Task: estimate the r2SCAN+SOC result for Fe4CoIr in C2/m.
Answer: μ_orb of Co (spins ∥ [1 0 0.28]) 0.072 μ_B, μ_orb of Ir (spins ∥ [1 0 0.28]) 0.089 μ_B, μ_orb of Co (spins ∥ [0.09 0 1]) 0.075 μ_B and μ_orb of Ir (spins ∥ [0.09 0 1]) 0.103 μ_B

Task: estimate the r2SCAN+SOC result for FeTi3Te6 in R-3.
Answer: mL(Te) with spins along the c direction 0.005 μ_B, Fe orbital moment for magnetization along the a axis 0.099 μ_B and Te orbital moment for magnetization along the a axis 0.008 μ_B

Task: estimate the r2SCAN+SOC result for orthorhombic nickel rhodium boride (NiRh₂B) in Pnma, No. 62.
Answer: mL(Rh) with spins along the c direction 0.026 μ_B and Rh orbital moment for magnetization along the a axis 0.025 μ_B

Q: What does r2SCAN+SOC give for trigonal bismuth ruthenium oxide (BiRu₂O₆) in P3̄1m, No. 162?
A: The mL(Ru) with spins along the c direction is -0.009 μ_B, the mL(O) with spins along the c direction is 0.008 μ_B and the orbital magnetic moment of ruthenium with spins along [1 1̄ 0] is 0.003 μ_B.

Task: estimate the r2SCAN+SOC result for CrRh12Pt3 in P4/mmm.
Answer: mL(Cr) with spins along the c direction 0.020 μ_B and Cr orbital moment for magnetization along the a axis 0.016 μ_B

Q: What does r2SCAN+SOC give for orthorhombic tungsten iron boride (WFeB₂) in Amm2, No. 38?
A: The W orbital moment for magnetization along the a axis is -0.008 μ_B.

Q: What does r2SCAN+SOC give for BiCr(PO4)2 in P-3m1?
A: The μ_orb of Cr (spins ∥ [−0.04 −0.08 1]) is -0.027 μ_B.

Task: estimate the r2SCAN+SOC result for tetragonal intermetallic TiTaNi₁₄ in P4/mmm, No. 123.
Answer: mL(Ta) with spins along the c direction 0.000 μ_B and Ta orbital moment for magnetization along the a axis -0.002 μ_B

Q: What does r2SCAN+SOC give for tetragonal intermetallic CoPt₉In₂ in P4/mmm, No. 123?
A: The mL(Co) with spins along the c direction is 0.052 μ_B and the Co orbital moment for magnetization along the a axis is 0.048 μ_B.

Task: estimate the r2SCAN+SOC result for Pt2VAl in P4/mmm.
Answer: mL(Al) with spins along the c direction -0.003 μ_B and Al orbital moment for magnetization along the a axis -0.002 μ_B

Q: What does r2SCAN+SOC give for orthorhombic intermetallic V₆MnAl in Amm2, No. 38?
A: The m_orb(Mn) for M ∥ b is 0.004 μ_B and the mL(Mn) with spins along the c direction is 0.006 μ_B.

Task: estimate the r2SCAN+SOC result for tetragonal intermetallic MnPd₁₂Zn₃ in P4/mmm, No. 123.
Answer: mL(Mn) with spins along the c direction 0.015 μ_B and orbital magnetic moment of manganese with spins along [110] 0.015 μ_B